At the r²SCAN level, a neutral Ge-on-Te antisite (next to 3 Sb and 3 Te) in GeSb2Te4 [R-3m] (28-atom cell, from the pure elements) shows an E_form of -0.05 eV.
At the PET-OMat-S (machine-learned potential) level, Ga4Li4SiGe3 [P-43m, no. 215] shows a bulk elastic modulus of 55 GPa.
According to GLLB-SC, a sheet of WS2 [P63/mmc] (2 layers) has an electron effective mass of 0.62 m₀.
At the SCAN level, a Cd2PCl(11-20) slab [P3m1, no. 156] (8.6 Å film) shows a calculated minimum direct band gap of 1.149 eV.
At the GGA-PBE level, a N-for-O substitution (N_{O}) in La2YAlO6 (lanthanum yttrium aluminum oxide) [R-3, no. 148] (8.33% N) shows a M_tot per cell of 1 μ_B and a maximum local spin moment of 0.573 μ_B.
According to LDA, LiNa5Cl4Br2 [C2, no. 5] (remark: doubtful) has an orientationally averaged effective hole mass (harmonic average) of 1.492 m₀.
At the optB88-vdW level, the (10-10) surface plane of Ba2SrPt3Sb3 (barium strontium platinum antimonide) [R32, no. 155] (4.5 Å film) (remark: doubtful: it includes the strain energy of another functional's geometry) shows a surface formation energy of 0.72 J m⁻².
At the HSE level, the (001) surface plane of Th2CeO6 (thorium cerium oxide) [Immm, no. 71] (17.5 Å film) shows an E_vac − E_CBM of 1.98 eV.
At the GGA-PBE level, TaAl [P-6m2] shows a mean density of states in a window of roughly ±0.2 eV centred on EF of 0.502 states/eV per atom and a mean Fermi velocity ⟨vF⟩ of 5.723 10⁵ m/s.
At the PBE+D3(BJ) level, a Sb-for-S substitution (Sb_{S}) (next to 3 Mo) in MoWS2Te2 [P3m1, no. 156] (25% Sb) shows a calculated E_LUMO − E_HOMO of 0.000 eV.
According to GFN1-xTB (tight binding), Ga4AlAs5 [I-4] has a volume of 23.5 A^3/atom.
At the EAM (force field) level, the (11-20) surface of AuAg [R-3m] (4.4 Å film) shows a surface formation energy of 1.16 J m⁻².
At the GGA-PBEsol level, a Ga4PAs3(010) slab [Cm, no. 8] (10.1 Å film) shows an E_vac − E_CBM of 4.31 eV.
At the r²SCAN level, AlInSbAs [P3m1, no. 156] shows a cell length a of 4.316 Å and a c-axis lattice parameter of 21.49 Å.
According to revPBE, the (11-20) surface plane of NaNbO2 (sodium niobium oxide) [P63/mmc, no. 194] (7.4 Å film) has an E_vac − E_CBM of 1.79 eV.
According to GGA-PBEsol, neutral antisite Al on the P sublattice (Al_{P}) in Al4As3P [P-43m, no. 215] (64-atom cell) has an average outward relaxation of the first-neighbor shell around the defect of 0.164 Å and a maximum atomic displacement in the host lattice of 0.164 Å.